As2 Te5 (No. 12), neutral vacancy on the tellurium sublattice (V_Te) (2-fold site), 35-atom supercell, As-rich conditions | MACE-MPA-0 (machine-learned potential) (remark: doubtful: it includes the strain energy of another functional's geometry) | formation enthalpy: 0.13 eV
Ta2 Ti1 W5 (No. 139), neutral tungsten antisite on the titanium site (W_Ti), 32-atom host supercell, chemical potentials taken from the elemental phases | DFT-PBEsol | formation enthalpy: -0.33 eV
Al2 N2 Ta1 Ti3 (No. 156), neutral vacancy on the aluminum sublattice (V_Al) (next to 6 Al and 6 Ti), 32-atom host supercell, chemical potentials taken from the elemental phases | SCAN+rVV10 (remark: doubtful: it includes the strain energy of another functional's geometry) | formation enthalpy: 3.55 eV
Ni4 Pd1 W1 (No. 216), neutral nickel antisite on the palladium site (Ni_Pd), 24-atom host supercell, chemical potentials taken from the elemental phases | r²SCAN+rVV10 | formation enthalpy: 0.49 eV
MgMoF5 (C2/c), neutral F vacancy (site 3 of 3), 28-atom cell, from the pure elements | DFT-r2SCAN (remark: not the ground state) | formation enthalpy: 5.84 eV
Ag2 Co4 Nb1 Ti1 (No. 115), neutral vacancy on the titanium sublattice (V_Ti), 32-atom host supercell, chemical potentials taken from the elemental phases | MACE-MPA-0 (machine-learned potential) | formation enthalpy: 2.29 eV
C2 S2 Sc3 Y1 (No. 156), neutral carbon antisite on the sulfur site (C_S) (next to 6 Sc), 32-atom host supercell, chemical potentials taken from the elemental phases | PET-OMAD-S (machine-learned potential) | formation enthalpy: 5.98 eV
Hf1 Rh2 Zn1 (No. 123), neutral vacancy on the hafnium sublattice (V_Hf), 32-atom host supercell, chemical potentials taken from the elemental phases | DFT-r2SCAN | formation enthalpy: 3.93 eV
Ca2 Ga4 Si1 Zn3 (No. 115), neutral gallium antisite on the zinc site (Ga_Zn) (4-fold site), 30-atom host supercell, chemical potentials taken from the elemental phases | DFT-PBEsol | formation enthalpy: 0.05 eV
Cd6 S1 Se2 Te3 (No. 8), neutral vacancy on the selenium sublattice (V_Se) (site 2 of 2), 36-atom host supercell, chemical potentials taken from the elemental phases | DFT-r2SCAN | formation enthalpy: 2.91 eV
Ba2 O6 Ti1 Zr1 (No. 225), neutral zirconium antisite on the titanium site (Zr_Ti), 40-atom host supercell, chemical potentials taken from the elemental phases | DFT-r2SCAN | formation enthalpy: -0.55 eV
F8 Li1 Na1 Y2 (No. 63), neutral vacancy on the fluorine sublattice (V_F) (next to 2 Y), 24-atom host supercell, chemical potentials taken from the elemental phases | TM (remark: doubtful: it includes the strain energy of another functional's geometry) | formation enthalpy: 6.70 eV